Calculations on Pd3AlPb2I2 [Imm2] with r²SCAN+rVV10 (remark: doubtful: it includes the strain energy of another functional's geometry) yield a ΔH_f of -0.35 eV atom⁻¹.
Calculations on ZrMgO₃ [Amm2] with SevenNet-l3i5 (machine-learned potential) (remark: without LO-TO splitting) yield a highest Γ-point phonon frequency of 674 cm-1.
Calculations on CrNb₄N₅ [R3̄m] with AM05 yield an electronic DOS in a window of about ±0.2 eV centered on the Fermi energy of 0.466 states/eV per atom, a spin polarization near the Fermi level of -6.73 % and a maximum local spin moment of 1.853 Bohr magnetons.
With r²SCAN+rVV10, we obtain for TiZrPb₂O₆ [P4/mmm] (under 12 GPa) a theoretical smallest direct gap of 1.978 eV.
With PBE, we obtain for NbZrHfN₃ [Imm2] (+1% uniaxial deformation along [100]) an electronic DOS in a window of about ±0.2 eV centered on the Fermi energy of 0.313 states/eV per atom, a ΔE vs. the undeformed cell of 1.276 meV per atom and a uniaxial normal stress (compression negative) of 3.528 GPa.
With PBEsol, we obtain for Ta2NbVC3 [R3m] (at 10 GPa) an average volume per atom of 11.2 Å³ per atom.
With r2SCAN, we obtain for CoPtNaF₆ [P4₂nm] a magnetic moment of 0.22 Bohr magnetons per atom.
Calculations on TaNbO4 [Cmmm] with r2SCAN (remark: doubtful: it includes the strain energy of another functional's geometry) yield a ΔH_f of -2.75 eV atom⁻¹.
With PBEsol, we obtain for Ni₂IrCoGe₄ [Pm] an average volume per atom of 13.7 Å³ per atom.
Calculations on MoSeTe [R3m] (+4.5% shear strain between [1-100] and [0001]) with r²SCAN+D3(BJ)-ATM yield a hole eff. mass (directional harmonic avg.) of 1.098 mₑ, a ΔE vs. the undeformed cell of 2.525 meV per atom and a shearing stress of 0.822 GPa.
Calculations on AlGa₂Sb₃ [P3m1] (under biaxial strain of -1% in the (101̄0) plane) with r2SCAN yield a ΔE vs. the undeformed cell of 2.208 meV per atom and an average in-plane stress (tensile positive) of -1.234 GPa.
Calculations on Co₅NaO₃F₅ [Cm] (+1.5% uniaxial deformation along [010]) with PBE (remark: not the ground state) yield an a-axis lattice constant of 10.56 angstrom, a unit-cell edge length b of 6.083 angstrom, a c-axis length of 6.212 angstrom, a density of 4.621 g cm⁻³, a mean nearest-neighbour distance of 1.976 angstrom and a minimum first-shell coordination distance d_min of O of 1.848 angstrom.